r2SCAN, of the electrons alone, at long wavelengths predicts that CuScOS (P4/nmm) has a real part of the refractive index of 2.784 and an optical anisotropy Δn of 0.156.